Calculations on the reaction H2* + Cl* → HCl* + H* on Al-terminated Al3Ti(110) with rev-vdW-DF2 (remark: DFT didn't follow the whole path) yield a stretched H–H distance of the dissociating bond in the transition state of 1.30 Å, a d_TS(H-Cl), forming bond of 1.42 Å, a magnitude of the TS imaginary frequency with the slab atoms held fixed of 364 1/cm, a net QTAIM charge on the adsorbate in the transition state of -0.83 e and a change in forward activation energy on including zero-point energy of -0.03 eV. With rev-vdW-DF2, we obtain for dissociative splitting of H2(ads) to 2 H(ads) over Si-terminated Mo3Si (110) a stretched H–H distance of the dissociating bond in the transition state of 1.39 Å, a magnitude of the TS imaginary frequency with the slab atoms held fixed of 486 1/cm, a net QTAIM charge on the adsorbate in the transition state of -0.54 e and a change in forward activation energy on including zero-point energy of -0.10 eV.